CoNaS<sub>2</sub> (R-3m) was studied in DD-r2SCANH, where its E<sub>g</sub>^dir − E<sub>g</sub> (DD-r2SCANH) equals 0.46 eV.